formula & system & functional & remark & binding-energy shift ΔE$_{B}$ of the In 3d5/2 peak from In with 3 C neighbours in trimethylindium vapour [eV] \\
\hline
clean Ge(100)-p(2×2) surface with asymmetric dimers & In atom (in CH3In; bonded to C, and to 2 Ge of the surface) of the adsorbed product of the step InMe2* → InMe* + Me* (earlier: InMe3 dissociates at its bond to Me), at a coverage of 0.78/nm² & HSE06 ΔSCF on r2SCAN+rVV10 geometries & not checked against measurements; the product may have lower forms & -1.44 \\